Relaxed structures from a DFT study of Ir on Si's site at the 30° Shockley partial in Si (Fd-3m)

They can include metastable forms and reference structures, such as a clean host or a free molecule. Learned potentials proposed many of the starting structures, and made any amorphous part.

The defect in the dipole's cell (IrSi575, net moment 0.6 μB), relaxed in r2SCAN:
576
Lattice="20.5541 -18.8822 0.9265 19.5229 18.8822 -0.7957 0 0 15.3992" pbc="T T T"
Si 11.99 9.035 -0.317
Si 27.57 9.816 -0.27
Si 16.498 5.891 -0.15
Si 25.384 6.671 -0.17
Si 25.362 9.02 -0.184
Si 14.227 9.825 -0.21
Si 14.247 12.198 -0.2
Si 16.551 3.534 -0.08
Si 23.228 3.529 -0.06
Si 23.173 5.883 -0.119
Si 18.724 6.669 -0.121
Si 18.705 9.027 -0.141
Si 20.929 9.807 -0.137
Si 20.938 12.165 -0.113
Si 23.158 12.949 -0.138
Si 16.494 12.961 -0.127
Si 16.548 15.321 -0.062
Si 23.194 15.306 -0.074
Si 21.02 2.741 -0.037
Si 18.793 16.109 -0.033
Si 12.382 -0.412 0.142
Si 18.923 -0.397 0.087
Si 14.554 0.39 0.072
Si 21.131 0.387 0.071
Si 12.424 -2.78 0.265
Si 25.749 -2.752 0.275
Si 28.086 -6.662 0.414
Si 10.289 -6.038 0.431
Si 10.285 -3.729 0.433
Si 30.32 -5.84 0.518
Si 30.323 -3.453 0.468
Si 8.049 -6.733 0.55
Si 5.879 -2.773 0.664
Si 32.59 -2.707 0.814
Si 5.957 -0.392 0.839
Si 3.793 0.411 0.927
Si 39.534 -0.404 1.042
Si 37.335 0.397 1.079
Si 32.795 -0.361 1.232
Si 4.064 2.765 1.155
Si 6.332 3.532 1.239
Si 6.376 5.896 1.318
Si 33.104 3.601 1.42
Si 33.126 5.938 1.472
Si 8.625 6.649 1.52
Si 30.892 2.867 1.644
Si 28.702 6.701 1.6
Si 28.688 9.042 1.626
Si 10.875 9.841 1.584
Si 9.189 -0.625 1.713
Si 10.951 2.695 1.681
Si 13.135 5.882 1.682
Si 26.499 5.902 1.75
Si 15.353 9.038 1.729
Si 24.253 9.8 1.749
Si 13.174 3.518 1.765
Si 26.539 3.553 1.81
Si 19.841 5.883 1.814
Si 15.365 6.674 1.757
Si 22.06 6.665 1.805
Si 22.036 9.018 1.787
Si 17.587 9.813 1.779
Si 24.253 12.149 1.77
Si 17.603 12.173 1.801
Si 19.834 12.955 1.819
Si 17.679 2.746 1.869
Si 24.343 2.746 1.872
Si 19.897 3.527 1.877
Si 19.885 15.313 1.886
Si 22.111 16.108 1.871
Si 15.601 -0.4 2.045
Si 22.248 -0.401 2.01
Si 28.807 -0.382 2.007
Si 11.249 0.368 2.038
Si 17.808 0.392 2.011
Si 24.441 0.392 1.994
Si 17.956 -16.12 2.079
Si 20.182 -15.322 2.066
Si 20.234 -12.965 2.144
Si 20.175 -3.537 2.121
Si 15.727 -2.755 2.131
Si 22.392 -2.754 2.133
Si 15.815 -12.164 2.196
Si 22.465 -12.18 2.164
Si 15.818 -9.815 2.225
Si 22.483 -9.82 2.197
Si 18.034 -9.03 2.19
Si 24.716 -9.041 2.247
Si 18.013 -6.676 2.181
Si 24.705 -6.68 2.23
Si 13.57 -5.911 2.24
Si 20.23 -5.893 2.174
Si 13.528 -3.556 2.192
Si 26.897 -3.53 2.238
Si 11.387 -9.075 2.341
Si 26.936 -5.893 2.312
Si 9.171 -2.885 2.324
Si 29.12 -2.709 2.324
Si 30.878 0.611 2.262
Si 29.2 -9.851 2.407
Si 11.375 -6.735 2.366
Si 31.449 -6.66 2.471
Si 6.943 -5.958 2.493
Si 6.962 -3.619 2.54
Si 33.696 -5.899 2.652
Si 33.741 -3.534 2.718
Si 7.259 0.366 2.69
Si 36.009 -2.771 2.801
Si 2.72 -0.405 2.84
Si 0.529 0.4 2.883
Si 36.283 -0.415 3.007
Si 34.114 0.384 3.079
Si 7.478 2.707 3.147
Si 34.195 2.761 3.291
Si 32.026 6.713 3.417
Si 9.748 3.434 3.537
Si 29.793 3.712 3.541
Si 9.752 5.826 3.479
Si 29.785 6.02 3.543
Si 11.991 9.031 3.536
Si 11.987 6.65 3.581
Si 14.23 9.815 3.645
Si 27.583 9.807 3.579
Si 14.318 2.738 3.732
Si 27.652 2.771 3.732
Si 16.492 5.889 3.701
Si 23.18 5.885 3.731
Si 18.72 6.668 3.73
Si 25.39 6.679 3.681
Si 18.703 9.026 3.708
Si 25.366 9.028 3.666
Si 20.928 9.809 3.713
Si 14.252 12.183 3.662
Si 20.942 12.167 3.736
Si 16.494 12.955 3.729
Si 23.166 12.953 3.71
Si 21.024 2.744 3.815
Si 16.543 3.529 3.772
Si 23.232 3.531 3.793
Si 16.55 15.315 3.8
Si 23.214 15.311 3.771
Si 18.79 16.107 3.824
Si 18.948 -0.394 3.937
Si 25.523 -0.399 3.949
Si 21.149 0.391 3.928
Si 27.696 0.404 3.9
Si 21.275 -16.115 3.983
Si 16.879 -15.317 4.029
Si 23.516 -15.321 4.012
Si 19.056 -2.749 4.036
Si 12.23 -0.429 4.048
Si 14.444 0.387 3.954
Si 16.914 -12.961 4.103
Si 23.574 -12.961 4.092
Si 19.133 -12.174 4.079
Si 19.144 -9.816 4.112
Si 21.367 -9.034 4.119
Si 21.349 -6.676 4.108
Si 16.902 -5.893 4.107
Si 23.575 -5.898 4.14
Si 16.848 -3.54 4.057
Si 23.524 -3.541 4.079
Si 12.417 -2.776 4.122
Si 25.744 -2.747 4.126
Si 25.817 -12.186 4.16
Si 12.507 -9.838 4.24
Si 25.843 -9.819 4.186
Si 14.712 -9.032 4.16
Si 14.692 -6.683 4.155
Si 28.083 -9.039 4.304
Si 28.092 -6.659 4.261
Si 10.246 -5.918 4.287
Si 10.226 -3.557 4.296
Si 30.342 -3.451 4.302
Si 8.046 -6.729 4.401
Si 30.33 -5.839 4.358
Si 5.919 -2.794 4.507
Si 32.632 -2.733 4.642
Si 6.134 -0.431 4.627
Si 3.927 0.392 4.73
Si 30.94 0.608 4.724
Si 39.509 -0.407 4.927
Si 33.002 -0.403 4.986
Si 37.321 0.397 4.98
Si 4.083 2.756 4.995
Si 6.346 3.521 5.072
Si 33.137 3.61 5.24
Si 6.384 5.889 5.16
Si 33.139 5.947 5.317
Si 30.935 2.863 5.369
Si 8.63 6.648 5.365
Si 10.873 9.846 5.433
Si 10.922 2.681 5.546
Si 13.125 5.872 5.537
Si 28.697 6.724 5.505
Si 28.687 9.059 5.502
Si 13.158 3.503 5.62
Si 26.5 5.902 5.602
Si 15.359 6.665 5.611
Si 15.352 9.03 5.584
Si 22.035 9.019 5.636
Si 17.587 9.807 5.63
Si 24.251 9.801 5.6
Si 24.248 12.149 5.625
Si 29.003 -0.351 5.737
Si 17.683 2.748 5.717
Si 24.348 2.746 5.726
Si 19.899 3.53 5.727
Si 26.546 3.549 5.656
Si 19.843 5.885 5.664
Si 22.061 6.665 5.654
Si 17.607 12.167 5.652
Si 19.838 12.953 5.668
Si 19.894 15.311 5.733
Si 22.123 16.108 5.715
Si 17.83 0.395 5.843
Si 17.958 -16.116 5.939
Si 20.183 -15.317 5.922
Si 15.633 -0.399 5.857
Si 22.253 -0.399 5.879
Si 24.452 0.392 5.87
Si 20.236 -12.959 5.997
Si 15.826 -12.156 6.042
Si 22.465 -12.172 6.017
Si 22.487 -9.812 6.048
Si 18.038 -9.026 6.042
Si 18.014 -6.672 6.035
Si 20.231 -5.89 6.027
Si 13.535 -3.557 6.042
Si 20.177 -3.534 5.974
Si 15.732 -2.754 5.974
Si 22.394 -2.753 5.986
Si 11.092 0.348 5.987
Si 15.823 -9.808 6.076
Si 24.721 -9.031 6.099
Si 24.717 -6.667 6.079
Si 13.576 -5.909 6.084
Si 26.923 -3.508 6.08
Si 11.388 -9.069 6.17
Si 11.379 -6.732 6.169
Si 26.951 -5.876 6.157
Si 29.16 -2.687 6.154
Si 29.201 -9.851 6.255
Si 31.445 -6.654 6.323
Si 9.145 -2.875 6.302
Si 6.938 -5.964 6.351
Si 6.944 -3.625 6.42
Si 33.694 -5.901 6.507
Si 33.738 -3.537 6.58
Si 2.785 -0.404 6.642
Si 7.093 0.395 6.644
Si 36 -2.766 6.657
Si 0.593 0.4 6.7
Si 36.198 -0.403 6.888
Si 9.143 -0.622 6.957
Si 34.007 0.421 6.968
Si 7.448 2.725 7.018
Si 34.169 2.782 7.149
Si 9.744 5.833 7.333
Si 32.032 6.716 7.265
Si 9.732 3.444 7.393
Si 29.862 3.552 7.37
Si 29.832 5.907 7.382
Si 11.982 6.655 7.433
Si 11.989 9.036 7.387
Si 27.571 9.816 7.438
Si 25.384 6.675 7.53
Si 25.361 9.022 7.515
Si 14.229 9.819 7.498
Si 14.251 12.188 7.517
Si 14.33 2.738 7.579
Si 27.671 2.768 7.572
Si 16.549 3.535 7.622
Si 23.23 3.528 7.643
Si 16.497 5.893 7.552
Si 23.175 5.882 7.582
Si 18.723 6.67 7.581
Si 18.704 9.028 7.561
Si 20.928 9.808 7.565
Si 20.937 12.166 7.589
Si 16.496 12.956 7.576
Si 23.157 12.951 7.564
Si 16.556 15.315 7.648
Si 23.193 15.307 7.628
Si 27.877 0.425 7.681
Si 21.021 2.742 7.664
Si 18.8 16.108 7.671
Si 21.29 -16.115 7.829
Si 12.379 -0.412 7.843
Si 18.929 -0.394 7.799
Si 25.66 -0.389 7.767
Si 14.55 0.39 7.775
Si 21.141 0.388 7.791
Si 16.867 -15.317 7.883
Si 23.529 -15.322 7.854
Si 23.581 -12.962 7.937
Si 19.133 -12.172 7.931
Si 16.844 -3.535 7.909
Si 23.54 -3.53 7.926
Si 19.054 -2.748 7.889
Si 16.912 -12.959 7.956
Si 25.823 -12.191 8.005
Si 19.147 -9.814 7.963
Si 25.846 -9.821 8.033
Si 14.708 -9.034 8.012
Si 21.371 -9.029 7.97
Si 14.684 -6.683 8.008
Si 21.358 -6.671 7.957
Si 16.895 -5.89 7.959
Si 23.585 -5.889 7.988
Si 12.423 -2.78 7.966
Si 25.768 -2.742 7.97
Si 12.495 -9.821 8.09
Si 28.092 -6.655 8.111
Si 10.289 -6.038 8.133
Si 10.284 -3.729 8.134
Si 28.084 -9.037 8.153
Si 30.326 -5.826 8.211
Si 30.337 -3.434 8.157
Si 8.049 -6.733 8.254
Si 5.878 -2.774 8.365
Si 32.617 -2.717 8.496
Si 5.954 -0.392 8.54
Si 3.789 0.411 8.63
Si 39.566 -0.407 8.745
Si 37.38 0.396 8.789
Si 32.899 -0.381 8.869
Si 4.064 2.766 8.856
Si 6.332 3.532 8.939
Si 6.377 5.898 9.018
Si 33.122 3.61 9.115
Si 33.138 5.945 9.17
Si 8.625 6.652 9.22
Si 30.921 2.856 9.325
Si 28.712 6.695 9.321
Si 28.692 9.037 9.335
Si 10.872 9.853 9.284
Si 9.186 -0.625 9.413
Si 10.949 2.695 9.381
Si 13.134 5.883 9.383
Si 26.507 5.899 9.441
Si 15.352 9.037 9.436
Si 13.173 3.519 9.465
Si 26.551 3.55 9.497
Si 19.842 5.883 9.515
Si 15.364 6.674 9.461
Si 22.06 6.664 9.506
Si 22.037 9.018 9.487
Si 17.586 9.814 9.482
Si 24.253 9.799 9.45
Si 24.253 12.149 9.471
Si 17.602 12.174 9.506
Si 19.833 12.956 9.522
Si 17.681 2.746 9.569
Si 24.358 2.743 9.566
Si 19.899 3.527 9.577
Si 19.885 15.314 9.592
Si 22.111 16.109 9.575
Si 15.599 -0.4 9.747
Si 22.313 -0.393 9.71
Si 28.924 -0.355 9.682
Si 11.245 0.368 9.738
Si 17.805 0.392 9.713
Si 24.537 0.392 9.697
Si 17.964 -16.118 9.783
Si 20.188 -15.32 9.767
Si 20.239 -12.962 9.846
Si 20.187 -3.53 9.821
Si 15.726 -2.755 9.832
Si 22.408 -2.747 9.833
Si 15.824 -12.157 9.896
Si 22.468 -12.177 9.865
Si 15.824 -9.808 9.926
Si 22.487 -9.816 9.898
Si 18.04 -9.024 9.891
Si 24.72 -9.036 9.947
Si 18.02 -6.67 9.881
Si 24.713 -6.673 9.929
Si 13.571 -5.91 9.942
Si 20.238 -5.886 9.874
Si 13.528 -3.555 9.893
Si 26.916 -3.521 9.933
Si 31.03 0.6 9.881
Si 11.389 -9.072 10.046
Si 26.945 -5.885 10.009
Si 9.17 -2.885 10.025
Si 29.138 -2.693 10.02
Si 29.2 -9.846 10.107
Si 11.375 -6.733 10.069
Si 31.443 -6.643 10.175
Si 6.943 -5.959 10.196
Si 6.961 -3.619 10.241
Si 33.691 -5.882 10.359
Si 33.727 -3.512 10.431
Si 7.256 0.367 10.391
Si 36.007 -2.767 10.502
Si 2.719 -0.404 10.549
Si 0.528 0.4 10.597
Si 36.313 -0.418 10.705
Si 34.147 0.373 10.763
Si 7.477 2.707 10.847
Si 34.193 2.745 10.988
Si 32.027 6.702 11.118
Si 9.747 3.436 11.236
Si 9.752 5.828 11.179
Si 11.989 9.037 11.235
Si 29.826 3.651 11.263
Si 29.803 5.974 11.253
Si 11.986 6.655 11.28
Si 14.226 9.824 11.348
Si 27.585 9.803 11.283
Si 14.318 2.738 11.431
Si 27.656 2.791 11.419
Si 16.492 5.888 11.402
Si 23.184 5.882 11.428
Si 18.719 6.668 11.43
Si 25.395 6.671 11.377
Si 18.704 9.026 11.409
Si 25.369 9.022 11.364
Si 20.929 9.809 11.413
Si 14.244 12.196 11.367
Si 20.943 12.167 11.436
Si 16.488 12.961 11.432
Si 23.166 12.952 11.411
Si 21.031 2.743 11.511
Si 16.543 3.529 11.472
Si 23.24 3.527 11.488
Si 16.54 15.322 11.505
Si 23.215 15.31 11.472
Si 18.782 16.109 11.528
Si 18.962 -0.395 11.628
Si 21.168 0.389 11.614
Si 27.864 0.455 11.629
Si 21.274 -16.114 11.687
Si 16.871 -15.319 11.728
Si 23.516 -15.321 11.714
Si 19.059 -2.75 11.734
Si 12.228 -0.429 11.747
Si 25.654 -0.38 11.665
Si 14.441 0.387 11.653
Si 16.913 -12.965 11.805
Si 23.575 -12.961 11.793
Si 19.132 -12.173 11.78
Si 19.146 -9.815 11.813
Si 21.37 -9.029 11.819
Si 21.357 -6.67 11.808
Si 16.903 -5.895 11.806
Si 23.585 -5.887 11.839
Si 16.851 -3.541 11.756
Si 23.545 -3.526 11.778
Si 12.416 -2.776 11.823
Si 25.775 -2.736 11.828
Si 25.817 -12.185 11.86
Si 12.508 -9.847 11.941
Si 25.843 -9.818 11.886
Si 14.711 -9.037 11.861
Si 14.693 -6.686 11.855
Si 28.081 -9.035 12.004
Si 28.089 -6.656 11.962
Si 10.245 -5.919 11.989
Si 10.226 -3.557 11.996
Si 30.325 -3.431 12.016
Si 8.047 -6.732 12.103
Si 30.32 -5.822 12.064
Si 5.919 -2.792 12.207
Si 32.582 -2.647 12.322
Si 6.134 -0.43 12.329
Ir 30.682 0.454 12.268
Si 3.926 0.393 12.435
Si 39.49 -0.405 12.64
Si 32.822 -0.25 12.599
Si 37.295 0.399 12.697
Si 4.083 2.757 12.696
Si 6.346 3.522 12.773
Si 33.062 3.524 12.936
Si 6.385 5.89 12.859
Si 33.105 5.883 13.015
Si 30.887 2.597 13.069
Si 8.63 6.65 13.065
Si 10.873 9.851 13.133
Si 10.923 2.682 13.245
Si 13.125 5.873 13.235
Si 28.705 6.702 13.202
Si 28.69 9.042 13.201
Si 13.158 3.504 13.319
Si 26.502 5.896 13.302
Si 15.359 6.666 13.31
Si 15.351 9.031 13.281
Si 22.037 9.017 13.334
Si 17.586 9.809 13.329
Si 24.253 9.797 13.298
Si 24.249 12.146 13.324
Si 17.685 2.747 13.414
Si 24.35 2.745 13.425
Si 19.902 3.528 13.422
Si 26.548 3.545 13.356
Si 19.845 5.883 13.361
Si 22.062 6.663 13.35
Si 17.606 12.17 13.35
Si 19.837 12.954 13.367
Si 19.892 15.312 13.432
Si 22.121 16.109 13.414
Si 17.831 0.393 13.531
Si 24.472 0.39 13.547
Si 17.947 -16.115 13.64
Si 20.176 -15.318 13.623
Si 15.634 -0.4 13.55
Si 22.267 -0.401 13.562
Si 20.233 -12.961 13.698
Si 15.796 -12.192 13.742
Si 22.463 -12.173 13.717
Si 22.486 -9.813 13.748
Si 18.027 -9.04 13.741
Si 18.009 -6.682 13.734
Si 20.228 -5.895 13.725
Si 13.534 -3.559 13.74
Si 20.177 -3.538 13.671
Si 15.732 -2.755 13.672
Si 22.396 -2.755 13.681
Si 29.023 -0.299 13.677
Si 11.093 0.349 13.687
Si 15.809 -9.834 13.775
Si 24.72 -9.032 13.798
Si 24.716 -6.667 13.78
Si 13.575 -5.913 13.783
Si 26.925 -3.506 13.791
Si 11.388 -9.076 13.869
Si 11.379 -6.738 13.868
Si 26.95 -5.876 13.861
Si 29.155 -2.667 13.887
Si 29.2 -9.849 13.954
Si 31.438 -6.647 14.022
Si 6.937 -5.962 14.049
Si 9.145 -2.875 14.002
Si 6.945 -3.624 14.119
Si 33.677 -5.862 14.199
Si 33.703 -3.481 14.263
Si 2.778 -0.404 14.345
Si 7.096 0.395 14.343
Si 35.977 -2.752 14.356
Si 0.583 0.399 14.405
Si 36.105 -0.386 14.586
Si 9.145 -0.622 14.656
Si 33.876 0.433 14.658
Si 7.449 2.726 14.717
Si 34.144 2.778 14.851
Si 29.86 3.49 15.045
Si 9.745 5.833 15.032
Si 32.018 6.692 14.96
Si 9.733 3.444 15.092
Si 29.825 5.862 15.078
Si 11.983 6.654 15.131
Si 14.331 2.738 15.277
Si 27.651 2.769 15.29
Si 21.286 -16.115 15.528
Si 25.566 -0.404 15.495
Si 27.743 0.422 15.46
Si 16.848 -15.323 15.583
Si 23.526 -15.323 15.553
Si 23.579 -12.963 15.636
Si 19.123 -12.178 15.629
Si 16.841 -3.54 15.607
Si 23.526 -3.541 15.627
Si 19.05 -2.752 15.584
Si 16.901 -12.967 15.654
Si 25.822 -12.193 15.704
Si 19.141 -9.821 15.662
Si 25.843 -9.824 15.733
Si 14.701 -9.046 15.709
Si 21.365 -9.036 15.669
Si 14.68 -6.692 15.705
Si 21.35 -6.678 15.657
Si 16.891 -5.896 15.657
Si 23.576 -5.898 15.688
Si 12.489 -9.84 15.787
Si 28.081 -9.041 15.853
